Calculated properties

Formula & Space group & Case & Functional & Remark & Computed lowest direct band-gap energy E$_{dir}$ [eV] \\
\hline
Cd2Zn6S6TeSe & Pm & +2% biaxial strain in the (100) plane & HSE06@PBE & - & 1.490 \\
W$_4$S$_5$Se$_3$ & Pm & (001) in-plane biaxial strain of +2% & GFN1-xTB (tight binding) & doubtful: it relaxed to a cell whose proportions differ from the given one's by over 8% & 1.600 \\